Calculated properties

Within ωB97M-V//ωB97X-D3(BJ), gaseous In(OiPr)3 (name: triisopropoxoindium) is found to have a cation relaxation energy (E$_{relaxed}$ − E$_{neutral}$ geometry) of -0.83 eV.
Within r2SCAN+rVV10, an m-HfO$_2$ ($\bar{1}$11) slab in vacuum (P21/c, 5 cation layers) (in-plane lattice relaxed, with areas as cut, bare) (remark: the same calculation in HSE06 missed its lab check; the k-mesh can miss a band edge) is found to have an IP (bulk VBM, average of both sides) of 7.28 eV.
Within DFT-r2SCAN, a Si dangling bond (backed by two Si and one Ge, a model of the Pb1 centre) near the interface of SiO$_2$/Si$_{0.5}$Ge$_{0.5}$(001) strained to Si (1.0 Å into the Si0.5Ge0.5 from interface 1, total charge +1, reaction: Si-H → bare Si + H in a nearby bond) (remark: one path at one site in one model; the same calculation in HSE06 missed its lab check) is found to have a reverse barrier of 0.60 eV.
the gas-phase dissociation SiF4(NH3)⁺ (in loosely held pieces) → SiF3(NH3)⁺ + F was studied in ωB97M-V//ωB97X-D3(BJ) (remark: not checked against measurements), where its energy of dissociation at 0 K equals 2.20 eV.
Within harmonic transition-state theory on optB88-vdW//rev-vdW-DF2, the loss of iodine from SiIN(C(CH$_3$)(NCH$_3$))(CH$_3$)* to form SiN(C(CH$_3$)(NCH$_3$))(CH$_3$)* and I* on the Si-terminated (111) facet of CoSi$_2$ (remark: the same calculation in rev-vdW-DF2 missed its lab check on barriers) is found to have a log10 k$_{fwd}$ (s⁻¹) at 200 °C of 4.8, a log10 k$_{fwd}$ (s⁻¹) at 300 °C of 6.3, a log10 k$_{fwd}$ (s⁻¹) at 400 °C of 7.3 and a log10 of the backward rate constant in site⁻¹ s⁻¹ at 300 °C and unit coverages of 4.0.
Within RPBE//r2SCAN+rVV10, the reaction EtSH → SEt* + H* (by S-H scission; EtSH = ethanethiol) on clean Cu(111) (0.88 nm² cell) (remark: r2SCAN+rVV10 missed its lab check on barriers) is found to have a ΔE‡ (from the adsorbed state) of 0.58 eV and an apparent barrier (transition state vs. separated reactants) of 0.65 eV.
B at the Σ9 (221)[1-10] symmetric tilt grain boundary in fcc Ir (interstitial, 2.25 solute atoms per nm²) was studied in PBEsol with spin–orbit coupling + Landauer transport (remark: the same calculation in r2SCAN missed its lab check on pure metals' clean boundaries; may not be converged), where its Δγ$_{GB}$ (specific resistance change from the clean GB) equals 0.025 fΩ m², its specific resistance (resistance × area) equals 0.697 fΩ m², its 1 − T̄ (T̄ = mean electron transmission probability) equals 56.6 % and its area-normalized Landauer conductance equals 0.8124 ×10¹⁵ S/m².
Within RPBE//rev-vdW-DF2, the reaction Al(Me-amd)Cl2* → Al(Me-amd)Cl* + Cl* on Al-terminated θ-CuAl2(001) (Me-amd: N,N'-dimethylacetamidinate) is found to have a forward barrier E$_a$,fwd, referenced to the adsorbed reactant of 0.39 eV and an E$_{TS}$ relative to the gas-phase reactant of 0.26 eV.
Within r2SCAN-D4//ωB97X-D3(BJ), the H-loss channel forming CO$_2$⁻ in DEA to gaseous O$_2$CH (parent molecule: the neutral radical of the formato ligand) (remark: not checked against measurements) is found to have a thermochemical reaction threshold ΔE(0 K) of 0.10 eV.
Within DFT-HSE06, a B-for-C substitution (B$_{\mathrm{C}}$) in Si$_2$CN$_4$ (Aea2) (remark: a further charge may be stable; not checked against measurements) is found to have a maximum stable charge state, q$_{max}$ of 0.00 e and a lower limit of the stable charge states of -1 e.
Within HSE06 on r2SCAN geometries, a Zn atom (neighbours O at 1.93, 2.12 and 2.18 Å; H at 1.56 Å; nearest metal Ga at 3.01 Å; 1.56 Å from the defect) at interstitial H (charge -1; as H on metal; nearest metals Zn at 1.6 Å, Ga at 2.6 Å, Ga at 2.7 Å, Ga at 3.1 Å and Ga at 3.1 Å) in amorphous In-Ga-Zn oxide (In:Ga:Zn = 2:3:1) (remark: such values missed their lab check; a learned potential made the glass; usually not the lowest form at this charge) is found to have a C_Q (e²qQ/h) of ⁶⁷Zn of -43.4 MHz and an electric field gradient asymmetry parameter of 0.40.
a free-standing (100) film of 8 cation layers cut from rutile (P42/mnm) SnO2 (bare) was studied in one-shot HSE06 on r2SCAN+rVV10 orbitals and geometries (remark: not checked against measurements; the k-mesh can miss a band edge), where its energy from the valence band maximum to the vacuum level (average of both surfaces) equals 9.23 eV.
a lone copper adatom on a pseudomorphic W monolayer film on Ru(0001) was studied in DFT-PBEsol (remark: not checked against measurements; the added element's arrangement is assumed), where its hopping barrier along the easiest diffusion direction equals 0.100 eV.
the Rh2Si-terminated MnP-type RhSi(101) / 2.6 O atoms per nm² / Rh2Si-terminated MnP-type RhSi(101) junction (listed from the bottom up, close-packed rows parallel, the two leads aligned) was studied in DFT-r2SCAN (remark: this method missed its lab check; an idealized interface; the parted faces rebuild; a lower structure may exist), where its W$_{sep}$,min equals 3.04 J m-2.
interstitial H in the GeO$_2$/Ge(001) interface region (0.8 Å into the amorphous GeO2 from interface 1, bonded to 1 O at charge +1, bonded to 1 O at charge -1) was studied in DFT-r2SCAN (remark: one site in one model; includes a wider rearrangement of the stack; the H stays a proton, with its electrons on the stack's own atoms; the same calculation in HSE06 missed its lab check), where its effective correlation energy U (negative for negative-U behavior), charge state 0 equals -0.34 eV.
Within r2SCAN+rVV10, one CO molecule in amorphous C$_{96}$H$_{54}$ (a-C:H, [H] = 36 at.%) (at one cell's bottleneck, in a ring of 23 C atoms, centred 1.57 Å from the nearest atom of the undisturbed glass, closest contact O to H 2.06 Å, at the transition state) (remark: the glass is a bond-switching model; for the intact gas, which may also react with the glass) is found to have a net AIM charge on the molecule of -0.11 e, an intramolecular bond distance of 1.150 Å, a maximum atomic displacement of the glass of 0.79 Å and an energy cost of deforming the glass of 0.78 eV.
Within DFT-HSE06, a substitutional F atom (F$_{\mathrm{C}}$) in cubic diamond (C) (neutral, 1 unpaired electron) (remark: its small supercell probably lowers the symmetry; from a small supercell, whose images affect the defect strongly) is found to have a d(F–C) to the closest C atom of 1.35 Å, a F–C stretching force constant for the nearest C atom of 26.9 eV/Å², a separation of fluorine from its 2nd nearest neighbouring carbon atom of 1.98 Å, a radial F–C force constant k$_r$ (2nd closest neighbouring C atom) of 6.3 eV/Å², a F–C distance (3rd nearest C atom) of 1.99 Å and a k$_{stretch}$(F–C) for the 3rd nearest C of 8.2 eV/Å².
As at an interstitial site (As$_{\mathrm{i}}$) in monoclinic Ga$_2$O$_3$ was studied in DFT-r2SCAN (remark: the spin is unsure; a lower state may be missing), where its number of unpaired electrons in the +5 charge state equals 0.0, its number of unpaired electrons in the +3 charge state equals 0.0, its number of unpaired electrons in the +1 charge state equals 0.0, its number of unpaired electrons in the 0 charge state equals 1 and its number of unpaired electrons in the -1 charge state equals 0.0.
Within PBE0-D3(BJ)//ωB97X-D3(BJ), gaseous CHBr (name: bromomethylene) (remark: a ground state's spin is unsure) is found to have a singlet-to-triplet electronic energy change of -0.05 eV.
Within ωB97M-V//ωB97X-D3(BJ), the gas-phase dissociation CrO2HEt⁻ (rearranged) → CrO2H + C2H5⁻ (remark: not checked against measurements; unsure, as CCSD(T) disagrees; the double hybrid and the other functionals disagree) is found to have an energy of dissociation at 0 K of 5.29 eV.
Within r2SCAN+rVV10, charge-compensated Al/Sc co-doped polar orthorhombic HfO$_2$ (Pca2_1) with Al on 6.25% and Sc on 6.25% of cation sites and vacancies on 3.12% of O sites (stress-free, one quasi-random Hf28Al2Sc2O62 cell, uniform polarization reversal with oxygen crossing the cation planes, through Pbcm) (remark: not checked against measurements) is found to have a barrier height for polarization switching of 178.9 meV per formula unit, an energy of the polarization-reversed state with respect to the starting state, for a fixed dopant arrangement of 31.8 meV per formula unit and a P$_{sp}$ (half the switching charge along c) of 77.3 μC/cm2.
Within DFT-HSE06, O interstitial in amorphous InGaZnO$_4$ (at a site where it rests at charge 0 as a peroxide ion, with O bonded to Ga at 1.95 Å, In at 2.29 Å, and O bonded to Ga at 1.90 Å, Zn at 1.97 Å, Fermi level at the conduction band minimum, against ½O2) (remark: a learned potential made the glass; not checked against measurements, and a related check on crystals missed; a single hole may be bound too weakly; one site in one model) is found to have a formation energy in charge state -1 of 0.71 eV.
Within harmonic transition-state theory on rev-vdW-DF2, the surface reaction AlClF$_2$_ads → AlF$_2$_ads + Cl_ads on IrAl(110), Al/Ir termination (remark: this method missed its lab check on barriers; an earlier saddle may be higher) is found to have a log10 k$_{fwd}$ (s⁻¹) at 200 °C of 8.9, a log10 k$_{fwd}$ (s⁻¹) at 300 °C of 9.6, a log10 k$_{fwd}$ (s⁻¹) at 400 °C of 10.1, a log10 of the backward rate constant in site⁻¹ s⁻¹ at 300 °C and unit coverages of 9.5 and a log10 of the fraction of gas-phase collisions with the surface that lead to reaction at 300 °C of 0.0.
Within ωB97M-V//ωB97X-D3(BJ), gaseous V(O)Me3 (name: trimethyloxovanadium) is found to have a cation relaxation energy (E$_{rearranged}$ − E$_{neutral}$ geometry) of -3.09 eV and an energy change of the anion on relaxation from the neutral geometry of -0.51 eV.
YTe2 (P4/nmm) (r2SCAN structure) was studied in DFT-PBEsol (remark: without dispersion, so weakly bound layers or chains may lie too far apart), where its Sharvin conductance per unit area through the (001) plane equals 0.0244 ×10¹⁵ S/m², its Sharvin conductance per unit area through the (100) plane equals 0.392 ×10¹⁵ S/m², its Sharvin conductance per unit area through the (110) plane equals 0.324 ×10¹⁵ S/m², its Sharvin conductance per unit area through the (101) plane equals 0.351 ×10¹⁵ S/m² and its Sharvin conductance per unit area through the (111) plane equals 0.306 ×10¹⁵ S/m².
the aqueous Ge(SiH$_3$)(OH)$_2$-SiH$_3$ + OH⁻ reaction (Ge–Si cleavage, SiGe cluster model) (3 further explicit waters, etchant at 1 mol/L, associative path) was studied in PBE0-D3(BJ)/SMD//B3LYP-D4 (remark: this method missed its lab check; ωB97M-V's barriers for Ge and SiGe are far above those from measured etch rates), where its ΔG‡ at 25 °C (maximum rise in G from the reactants or any prior minimum) equals 74.6 kJ/mol and its log10(k$_{Eyring}$/s⁻¹) per bond at 25 °C with 1 mol/L etchant equals -0.3.
Within ωB97M-V//ωB97X-D3(BJ), gas-phase dissociative attachment (e + W(CO)$_3$(PH$_3$) → PH$_3$ + W(CO)$_3$⁻) (remark: not checked against measurements) is found to have a thermochemical reaction threshold ΔE(0 K) of -0.16 eV.
Within r2SCAN+rVV10, MgCp2 adsorbed on amorphous Si3N4 with 4.3 NH2 and 4.3 NH per nm² (coverage 0.86 per nm², intact) (remark: partly dissociated, with a bond stretched by over 18%; one small patch, and a learned potential made the glass; the surface is metastable, as it has a lower form) is found to have a shortest Mg-N bond length between adsorbate and surface of 2.18 Å, a largest Mg-C bond length change upon adsorption of 1.380 Å and a largest change in d(C–C) from the free to the adsorbed molecule of -0.018 Å.
Within r2SCAN+rVV10, an m-Hf$_{0.5}$Zr$_{0.5}$O$_2$ ($\bar{1}$11) slab in vacuum (P21/c, 5 cation layers) (Hf and Zr in alternate planes, at -3% biaxial strain, bare) (remark: not checked against measurements) is found to have an ECN of cation layer 1 from the higher-vacuum-level face of 5.9, an ECN of cation layer 2 from the higher-vacuum-level face of 6.8, an ECN of cation layer 3 from the higher-vacuum-level face of 6.8, an ECN of cation layer 4 from the higher-vacuum-level face of 6.8 and an ECN of cation layer 5 from the higher-vacuum-level face of 5.9.
Within PBEsol on HSE06 geometries, Zn on Si's site next to interstitial O in diamond cubic Si (Fd-3m) (charge -1, spin 1/2, about Cs symmetry, nucleus: Si with 3 Si at 2.33 to 2.36 Å and 1 Zn at 2.36 Å, 3.46 Å from the atom with the most spin) is found to have a Voronoi spin population of the atom of 0.112 electrons.
Within binary-encounter-Bethe (BEB) theory on Hartree-Fock orbitals with an ωB97M-V threshold, gaseous Ti(NH2)3(NMe2) (name: triamido(dimethylamido)titanium) (remark: not checked against measurements; Hartree-Fock's electronic state may differ from DFT's) is found to have a total electron-impact ionization cross section at 10 eV of 0.344 Å², a total electron-impact ionization cross section at 12 eV of 1.22 Å², a total electron-impact ionization cross section at 15 eV of 2.95 Å², a total electron-impact ionization cross section at 20 eV of 6.91 Å², a total electron-impact ionization cross section at 30 eV of 12.8 Å² and a total electron-impact ionization cross section at 50 eV of 17.9 Å².
An O atom (bonded to 2 In and 1 Ga; 2.14 Å from the defect) at an O vacancy (charge 0; the missing O was bonded to 3 In and 1 Ga; nearest metals Ga at 1.4 Å, In at 1.8 Å, In at 2.3 Å, In at 2.9 Å and Ga at 3.7 Å) in amorphous multicomponent oxide with In, Ga and Zn cations in a mole ratio of 3:2:1 was studied in LAK on r2SCAN geometries (remark: such values missed their lab check; a learned potential made the glass; the structure isn't a minimum in HSE06), where its ¹⁷O quadrupole coupling C_Q (eQV_zz/h) equals 5.29 MHz.